Simulation summary

triclinic C30H28N2O4S4 [P-1] by HSE → theoretical least direct gap 1.87 eV, theoretical band gap with spin-orbit coupling 1.79 eV
rhombohedral Co3FeSc2 [R-3m] by r²SCAN → bulk modulus 138 GPa
tetragonal RhNi3Sr2As4 [P-4m2] by r²SCAN → states at the Fermi level per eV per atom of its element (Sr 4d) 0.33, states at the Fermi level per eV per atom of its element (Ni 3d) 0.62, states at the Fermi level per eV per atom of its element (Rh 4d) 0.91, states at the Fermi level per eV per atom of its element (As 4s) 0.052, states at the Fermi level per eV per atom of its element (As 4p) 0.42
monoclinic C4H4Li2O6 [P21/c] by r²SCAN+rVV10 → electron mass (along a) 2.3 m_e, electron mass (along c) 13 m_e, electron mass (along b) 16 m_e
orthorhombic UAgNaSe3 [Cmcm] by r²SCAN+rVV10 → distance to the next valence band of its spin 0.05 eV
orthorhombic InBaAsO [Pmc21] by r²SCAN+rVV10 shifted to the HSE06 gap → theoretical onset above band gap 0.92 eV, onset of direct absorption at 10 per μm 2.57 eV, direct absorption at 589 nm 1.5 per μm, efficiency of an ideal solar cell 0.5 μm thick by direct absorption 14.2 %
FrHS3 [P21] by r²SCAN+rVV10 → energy above hull 34 meV/atom, density 3.81 g/cm³, formation energy with spin-orbit coupling -0.539 eV/atom
monoclinic PtZnSr2O6 [P21/c] by r²SCAN → log moment slope with log volume 0.05, hydrostatic bulk modulus 144 GPa
Ba2Sr3Mg3 [Immm] by r²SCAN → formation energy 0.00 eV per atom
Mg3TiNi4 [P4/mmm] by r²SCAN → bulk modulus 107 GPa
InSbTe4 [C2/m] by r²SCAN+rVV10 → elastic constant (C44) 11.2 GPa, elastic constant (C55) 7.4 GPa, elastic constant (C66) 25.2 GPa, elastic constant (C15) 4.5 GPa, elastic constant (C25) 1.7 GPa, elastic constant (C35) -4.2 GPa
monoclinic CuTlBr5 [C2/c] by r²SCAN+rVV10 → energy above hull 89 meV/atom, cohesive energy 2.41 eV/atom, density 4.95 g/cm³, formation energy with spin-orbit coupling -0.413 eV/atom
monoclinic MnCa2KCl8 [P2/m] by r²SCAN+U+rVV10 → electron mass (at 20° from the normal to the bc plane) 17 m_e, electron mass (along b) 28 m_e
Sc3RuRh2Ga3 [P-62m] by r²SCAN → plasma frequency 3.47 eV, rms Fermi velocity 3.14 ×10⁵ m/s, resistivity times mean free path 14.4 ×10⁻¹⁶ Ω m², lowest plasma frequency 3.14 eV, highest plasma frequency 4.04 eV, resistivity times mean free path along best axis 12.4 ×10⁻¹⁶ Ω m²
VRh2Pt [P4/mmm] by r²SCAN with spin–orbit coupling → magnetic anisotropy constant -1.36 MJ/m³, magnetic anisotropy energy -0.47 meV per magnetic atom
Hf2Co3Zn2 [C2/m] by r²SCAN → states at Fermi level with spin-orbit coupling 0.24 per eV per atom, cohesive energy with spin-orbit coupling 4.37 eV/atom